compound  case  method  intrinsic atomic orbital charge on the central Si [e]  intrinsic atomic orbital charge on the leaving Ge [e]
the intermediate in the aqueous cleavage of the Si-Ge bond of Si(GeH3)(SiH3)(OH)-GeH3 (a cluster model of SiGe) by water  3 further explicit waters, in pure water, direct path with no adduct; at this point: with the bond broken and a new group on the center  ωB97M-V/SMD//B3LYP-D4  1.07  -0.35